## Pd<sub>2</sub>Ni<sub>2</sub>GeSi [P4mm, No. 99]
DFT-PBEsol results
lowest optical-branch frequency at the BZ center (negative for an imaginary mode): 115.4 cm^-1

## MgCdZn3Se5 [Imm2]
DFT-PBEsol results
polycrystalline transverse sound velocity: 2.084 km s⁻¹
Debye temperature (elastic): 240.7 K